Calculated properties

a free-standing (-111) film of 6 cation layers cut from monoclinic (P21/c) HfO2, bare, doped with 2 Dy for Hf and 1 O vacancy per 44 Å² cell, dopants in the middle layers / r²SCAN+rVV10 (remark: not checked against measurements) / solution energy (taking up bixbyite Dy2O3 and giving off monoclinic HfO2): 0.798 eV per Dy / absolute change in vacuum-level offset upon doping: 0.51 eV